According to r2SCAN meta-GGA, the (211) facet of CsCl-type FeV has a work function of 4.04 eV.